Simulation summary

[GGA-PBEsol] bare molybdenum (110) substrate, band of the umbrella of CH3 bonded to three Mo (one mode per cell) at the reacting site after the step AlMe3 → AlMe2* + Me*, cell area 1.1 nm² (remark: not checked against measurements; the product may have lower forms): IR intensity per cell from the dynamic dipole normal to the surface = 5.9 km/mol
[r2SCAN+rVV10] amorphous SiO2 slab bearing 4.1 OH per square nanometer of surface, band of the bend of OH bonded to Si (mixed with the antisymmetric Si-O stretch of O bonded to two Si; the lower in wavenumber of 2 such; one mode per cell) at the reacting site before the step O-H* + O-SiMe2(NMe2)* → (O)2SiMe2* + HNMe2 (earlier: SiMe2(NMe2)2 binds at O-H and loses NMe2 as HNMe2), cell area 1.5 nm² (remark: not checked against measurements; one small patch, and a learned potential made the glass): IR intensity per cell from the dynamic dipole normal to the surface = 140 km/mol
[GGA-PBEsol] hydroxyl-terminated monoclinic HfO2(-111) with 2.3 terminal and 2.3 bridged OH per nm², band of the bend of OH bonded to two Hf (the 3rd highest in wavenumber of 4 such; one mode per cell) at the reacting site after the step O-H* + RuCp2 → O-Ru(C5H5)* + CpH, cell area 1.3 nm² (remark: not checked against measurements; the product may have lower forms; rough, from few k-points): integrated IR absorption intensity per cell, summed over both in-plane polarisations = 110 km/mol
[r2SCAN+rVV10] bare Ru(0001), band of the symmetric C-H stretch of CH2 bonded to O and Ru (one mode per cell) at the reacting site after the step OMe* → H2C=O* + H* (earlier: OMe is adsorbed alone), 1.0 nm² cell (remark: not checked against measurements; the product may have lower forms): IR intensity per cell from the dynamic dipole normal to the surface = 8.0 km/mol
[GGA-PBEsol] β-Si3N4(0001) with NH2 and NH coverages of 6.0 and 6.0 nm⁻², band of the rock of NH2 bonded to Hf (one mode per cell) at the reacting site after the step N-Hf(NH2)(NEtMe)2* + NH3 → N-Hf(NH2)2(NEtMe)* + HNEtMe (earlier: Hf(NEtMe)4 binds at N-H and loses NEtMe as HNEtMe, then NH3 replaces the grafted group's NEtMe with NH2, releasing HNEtMe), cell area 1.5 nm² (remark: not checked against measurements; the product may have lower forms; less sure, as it couples to atoms that were held): IR intensity per cell from the dynamic dipole normal to the surface = 1.0 km/mol
[GGA-PBEsol] amorphous InGaZnO4 slab bearing 6.9 OH per square nanometer of surface, band of the wag of SiH2 bonded to two O (mixed with the antisymmetric Si-O stretch of O bonded to Ga and Si; one mode per cell) at the reacting site after the step O-H* + O-SiH2(NEt2)* → (O)2SiH2* + HNEt2 (earlier: SiH2(NEt2)2 binds at O-H and loses NEt2 as HNEt2), cell area 1.2 nm² (remark: not checked against measurements; one small patch, and a learned potential made the glass; the product may have lower forms; rough, from few k-points): integrated IR absorption intensity per cell, summed over both in-plane polarisations = 320 km/mol
[GGA-PBEsol] SH/H-terminated Ge(100)-(2×1) (one of each per dimer, all SH on the same side of the dimer row), band of the antisymmetric deformation of CH3 bonded to Si (6 modes per cell) at the reacting site after the step S-H* + SiMe3(NMe2) → S-SiMe3* + HNMe2, cell area 1.3 nm² (remark: not checked against measurements; the product may have lower forms; rough, from few k-points): integrated IR absorption intensity per cell, summed over both in-plane polarisations = 45 km/mol
[r2SCAN+rVV10] fully OH-passivated Si(111) (one group on each first-layer atom), band of the symmetric Mo-O stretch of O bonded to Mo (one mode per cell) at the reacting site after the step O-H* + MoO2Cl2 → O-MoO2Cl* + HCl, cell area 1.2 nm² (remark: not checked against measurements; an idealized termination; the product may have lower forms): IR intensity per cell from the dynamic dipole normal to the surface = 0.0 km/mol